Simulation summary

compound, case, functional, remark, result
"halite-structure MgO with 1 Ga plus 1 Li on the Mg sublattice, 16 formula units per cell", "lowest-energy configuration found, zero stress, space group I4/mmm, pseudocubic axes with a ≤ b ≤ c", PBEsol, not checked against measurements, lattice constant a 4.202 Å; b lattice parameter 4.202 Å; cell length c 4.205 Å; cell volume per formula unit 18.56 Å3
Zn0.67Mg0.33O in the NaCl (B1) structure with 8.33% lanthanum on the metal sites and compensating metal vacancies on 4.17% of them, "fully relaxed Zn26Mg16La4O48 supercell, one special quasi-random structure", PBEsol, not checked against measurements, a 4.356 Å
perovskite cell of 8 BaZrO3 units with 1 of its zirconium atoms replaced by germanium, "stress-free, space group Pm-3m, pseudocubic axes a ≤ b ≤ c", r2SCAN+rVV10, not checked against measurements; its symmetry isn't settled, lattice constant a 4.160 Å; b lattice parameter 4.160 Å; cell length c 4.160 Å; cell volume per formula unit 71.98 Å3; average bond angle at anions shared by neighboring octahedra 180.0 deg
wurtzite-type GaN containing 8.33 at.% substitutional phosphorus on an anion basis, "relaxed lattice, Ga48P4N44 simulation cell", PBEsol, not checked against measurements, a 3.237 Å; c-axis length 5.275 Å